Crystal	System	Method	Remark	Result
Zr-substituted ZnO (P63mc, Zn-site dopant fraction 2.78%, dopant concentration 1.2×10²¹ cm⁻³)	non-SOC calculation, ordered array of neutral impurities, host at its undoped r2SCAN lattice constants	TASK on r2SCAN geometries	the same calculation in HSE06 missed its lab check	Fermi energy EF above the valence-band maximum (VBM) 3.537 eV; blue shift of the absorption edge 1.689 eV; electron conductivity effective mass 0.551 m0; unscreened Drude plasma energy 2.42 eV
silicon (Si)	(C_i + As_Si) complex, charge 0, spin 1/2, about Cs symmetry, nucleus: As with 1 C at 1.90 Å and 2 Si at 2.34 Å, part of the defect, 1.9 Å from the atom with the most spin	hybrid DFT (HSE06)	sensitive to the k-mesh; the isotropic part lacks core polarization; in a test radical the isotropic part was over 25% off the all-electron value	arsenic-75 hyperfine tensor eigenvalue with the smallest absolute value -16.5 MHz; arsenic-75 hyperfine tensor eigenvalue with the middle absolute value -21.0 MHz; ⁷⁵As A-tensor principal value A3 (ordered by increasing magnitude) -34.2 MHz
non-polar orthorhombic (Pbcn) Hf0.5Zr0.5O2 with W on 12.5% of the cation sites and compensating vacancies on 6.25% of the cation sites	stress-free, one quasi-random Zr14Hf12W4O64 cell	HSE06 on r2SCAN+rVV10 geometries	not checked against measurements	computed E_gap (counting any defect levels) 4.11 eV
t-HfO2 (P42/nmc)	pinned to the (111) surface mesh of the polar phase at -1% biaxial strain, own lowest-energy film orientation	r2SCAN+rVV10	not checked against measurements	⟨ε∞⟩ 4.77
magnesium oxide (MgO)	point defect C_O, q = +4, C relaxed into a vacancy–C_i-like complex, phonon–electron scattering omitted, n_def = 1 × 10^20 cm^-3	PBEsol (partly with r2SCAN force constants) + T-matrix and Boltzmann transport	the same calculation in r2SCAN missed its lab check on dopants that give free carriers; the defect's scattering is probably a little low	κL (300 K, boundary MFP 20 nm) 13.2 W/m-K; κL (300 K, boundary MFP 100 nm) 18.8 W/m-K; κL (300 K, boundary MFP 1000 nm) 24.6 W/m-K
amorphous indium gallium zinc oxide with an atomic ratio of In:Ga:Zn = 2:1:1	99 O atoms, defect-free quenched configuration #4	r2SCAN with semicore states	such values missed their lab check; a learned potential made the glass	mean absolute C_Q(¹⁷O) (all sites) 3.39 MHz; site-averaged magnitude of the ¹⁷O NMR quadrupolar coupling C_Q (40 sites with 3 metal atoms in the first coordination shell) 4.71 MHz; site-averaged magnitude of the ¹⁷O NMR quadrupolar coupling C_Q (57 sites with 4 metal atoms in the first coordination shell) 2.50 MHz
α-cristobalite SiO2(101) with 4.9 single silanols per nm²	band of the O-H stretch of hydrogen-bonded OH bonded to Si (2 modes per cell) at the reacting site before the step Hf-O-H* + HfCl4 → Hf-O-HfCl3* + HCl (earlier: HfCl4 binds at O-H and loses Cl as HCl, then H2O replaces the grafted group's Cl with OH, releasing HCl (three times)), 1.6 nm² cell	r2SCAN+rVV10	such values missed their lab check in r2SCAN+rVV10; rough for a hydrogen-bonded group	band position with Morse anharmonic correction 3072 1/cm
CoSi2	A step (close-packed, with a square microfacet) on the (111) surface, fluorite structure, unreconstructed, terrace ending in a whole Si-Co-Si layer, one layer high, from the vicinal (223) surface with terraces 15.2 Å wide, second lowest-energy edge termination in PBEsol at midway chemical potentials, whose least coordinated atom is Si with 5 neighbours, stoichiometric, for the Si atom with 8 neighbours within 2.76 Å	DFT-PBEsol	-	outward relaxation perpendicular to the vicinal surface relative to the bulk-terminated position 0.06 Å; mean signed deviation of bond lengths from their bulk values 0.2 %